Simulation summary

Y₃MnAl₃SiGe (No. 174) / LDA / energy of mixing from Y3MnAl3Si2 and Y3MnAl3Ge2 in the P-62m structure 0.181 meV/atom